Calculated properties

When Ti on Hf's site in a stack of orthorhombic Hf0.5Zr0.5O2 between TiN(111) electrodes with 5.6 more O per nm² (3.0 Å from the electrode's outer plane at interface 1, in the orthorhombic Hf0.5Zr0.5O2, at a site bonded to 7 O, 6.3×10¹³ per cm²) is calculated with LAK (remark: one site in one model; the oxide holds a little charge at the Fermi level; only its sign was checked against measurements), the electron barrier shift (positive for an increase in effective work function) is 0.10 eV.
We ran HSE on Cl_i in an a-HfO2 stack between TiN(001) electrodes with 5.2 O/nm² in excess (interface 1, 2.3 Å from the electrode's surface plane, 8.6×10¹³ /cm²) (remark: one site in one model; the defect moves or rebonds away from this site; includes a wider rearrangement of the stack; only its sign was checked against measurements) and found that its electron barrier shift (positive for an increase in effective work function) is -0.22 eV.